We ran r2SCAN on r2SCAN+rVV10 geometries on the reaction Si-CH3 + HF → Si-F + CH4 of one molecule with one Si-CH3 bond in organosilica glass (SiCOH) with equimolar CH3 and Si (model composition Si22C22O33H66) (single typical site: bond length 1.84 Å, Si under attack with 3 O and 1 C neighbors, departing C with 3 H and 1 Si neighbors and angles to the bond of 110°, 111° and 112°) (remark: not checked against measurements; the glass is a bond-switching model) and found that its relative energy ΔE of the reactant complex (free gas + empty glass = 0) is -0.39 eV.